crystal, space group, method, result
monoclinic C1 Se5 Ta4, C2/m, r2SCAN meta-GGA, DOS at the Fermi level (SOC included) 0.21 per eV per atom
Pt2AuGa4, C2/m, r2SCAN meta-GGA, ωp 6.55 eV; root-mean-square Fermi velocity 9.20 ×10⁵ m/s; ρ0λ product 11.2 ×10⁻¹⁶ Ω m²; plasma frequency along the direction where it is lowest 4.71 eV; maximum plasma energy ħω_p 7.33 eV; resistivity scaling figure of merit ρλ for the best axis 9.27 ×10⁻¹⁶ Ω m²
tetragonal CmMnPO, P4/nmm, r2SCAN meta-GGA, conduction-band effective mass 3.70 mₑ
Rb2Ag(SCN)3, P21/c, r2SCAN meta-GGA, C–N nearest-neighbor distance 1.17 Å; C–S nearest-neighbor distance 1.64 Å; Ag–S nearest-neighbor distance 2.52 Å; Rb–N nearest-neighbor distance 2.96 Å
monoclinic Cu4 Mg3 Y2, C2/m, r2SCAN meta-GGA, ωp 3.99 eV; root-mean-square Fermi velocity 4.66 ×10⁵ m/s; ρ0λ product 16.0 ×10⁻¹⁶ Ω m²; plasma frequency along the direction where it is lowest 3.46 eV; maximum plasma energy ħω_p 4.69 eV; resistivity scaling figure of merit ρλ for the best axis 12.6 ×10⁻¹⁶ Ω m²
cubic As3 Sc4, I-43d, r2SCAN meta-GGA, bulk elastic modulus 91 GPa
LaNi2Si2N, I4/mmm, r2SCAN meta-GGA, ωp 4.31 eV; root-mean-square Fermi velocity 4.59 ×10⁵ m/s; ρ0λ product 12.6 ×10⁻¹⁶ Ω m²; plasma frequency along the direction where it is lowest 3.08 eV; maximum plasma energy ħω_p 4.81 eV; resistivity scaling figure of merit ρλ for the best axis 10.4 ×10⁻¹⁶ Ω m²
trigonal F6 Ir1 Li1 Pd1, P-31c, r2SCAN meta-GGA, density of states effective mass for electrons 36 mₑ; CB effective density of states at room temperature 5.4e+21 per cm³; energy separation to the next conduction band of the same spin 0.00 eV; effective mass of a hole (m*h) 10 mₑ; hole DOS effective mass 18 mₑ; effective density of states at the valence band edge at room temperature 1.9e+21 per cm³